## product complex for the gas-phase ligand-exchange reaction HfH3Cl + SiH4 → HfH4 + SiH3Cl, spin multiplicity 1
PBE0-D3(BJ)//ωB97X-D3(BJ) results
remark: not checked against measurements
enthalpy at 298 K relative to the separated reactants: 79.6 kJ/mol

## HfZrO4 in No. 7, tungsten atom occupying a hafnium lattice site, polar orthorhombic phase, Hf and Zr in alternate (001) planes, charge 0, spin 1, about C1 symmetry, nucleus: O with 1 Hf at 2.05 Å, 1 W at 2.12 Å and 1 Zr at 2.13 Å, 2.12 Å from the atom with the most spin
HSE06 hybrid DFT results
isotropic ¹⁷O hyperfine coupling a: 0.64 MHz
axial ¹⁷O hyperfine coupling b (A∥ = a + 2b): 1.85 MHz
quadrupole coupling eQVzz/h of ¹⁷O: 2.47 MHz
field-gradient asymmetry η: 0.89
net spin on the atom (in its Voronoi cell): 0.057 electrons
net p spin on the atom (in its PAW sphere): 0.012 electrons

## ZrO2(001) (monoclinic, clean surface), etch step *ZrF3 + HF(g) → *ZrF3-F + H (on 1 F) (HF splitting its H-F bond; once the site has reacted with 3 HF), simulation cell of 1.07 nm²
rev-vdW-DF2//r2SCAN+rVV10 results
remark: not checked against measurements; the surface is metastable, as it has a lower form
adsorption energy before reaction (negative if bound): -0.61 eV
energy of the same dissociation (from the separated reactants to its lowest product found, which may be bonded otherwise than in the equation): -0.06 eV

## Pt(111), with a quarter layer of O in fcc hollows (2×2), C atom (in C9H15Pt; bonded to 3 C and Pt) of the adsorbed product of the step Pt(MeCp)Me3 → C9H15Pt* + H* (Pt(MeCp)Me3 dissociates at a C-H bond of the ring's methyl), coverage 0.94 per nm²
r2SCAN ΔSCF on r2SCAN+rVV10 geometries results
remark: not checked against measurements; the program warned about the relaxation's electronic state; the product may have lower forms
core-level C 1s binding-energy shift (relative to C bonded to 3 C and Pt in gaseous Pt(MeCp)Me3, after adding the adsorbate-free surface's work function): -0.23 eV
initial-state part of the C 1s shift (relative to C bonded to 3 C and Pt in gaseous Pt(MeCp)Me3, after adding the adsorbate-free surface's work function): 2.10 eV
final-state (screening) part of the C 1s shift (relative to C bonded to 3 C and Pt in gaseous Pt(MeCp)Me3, after adding the adsorbate-free surface's work function): -2.33 eV

## GaAs in F-43m, ordered alloy with N on 1 of 8 As sites, neutral Ga8As7N cell of symmetry F-43m, in tension along [111], other stresses relaxed
r2SCAN meta-GGA results
remark: the structure may change to another form before the highest stress
true tensile stress (at 20.3% tensile strain): 10.4 GPa
true tensile stress (at 21.6% tensile strain): 9.98 GPa

## amorphous In-Ga-Zn-O (In:Ga:Zn = 2:1:3), O atom (bonded to 1 In, 1 Ga and 2 Zn; 3.90 Å from the defect) at interstitial H (charge +1; as a hydroxyl; nearest metals Zn at 2.6 Å, Ga at 2.8 Å, In at 2.8 Å, In at 2.8 Å and Ga at 2.9 Å)
LAK on r2SCAN geometries results
remark: such values missed their lab check; a learned potential made the glass; includes a lasting rearrangement of the glass
quadrupole coupling C_Q of ¹⁷O: 1.63 MHz

## a 6-atom Mn cluster on bare RuAl(110), lowest heaped or upright form
DFT (PBEsol) results
shortest Mn-Mn distance within the cluster: 2.12 Å
shortest distance to a surface Ru atom: 2.43 Å
net Bader charge on the cluster: 0.66 e
net Hirshfeld spin moment on the cluster: 18.1 μB
adhesion energy against the free cluster frozen in this shape (positive if bound): 13.76 eV

## gaseous Zr(tBu)(OMe)3⁻, doublet, anion of: (tert-butyl)trimethoxozirconium
ωB97X-D3(BJ) results
remark: the ion is at best metastable
highest Hirshfeld spin population on one methoxo ligand: 0.06